Simulation summary

Compound	Symmetry	Case	Functional	Density of states within about 0.4 eV of the Fermi level [states/eV per atom]
rhombohedral Ca2 N1	R-3m	neutral oxygen in an interstitial position, 36-atom simulation cell	SOGGA	0.287